- monoclinic PSbSnSr2 (Cm): DFT (LDA) (remark: doubtful: it includes the strain energy of another functional's geometry) energy of mixing from Sr2SnSb2 and Sr2SnP2 in the Cmc21 structure 26.61 meV/atom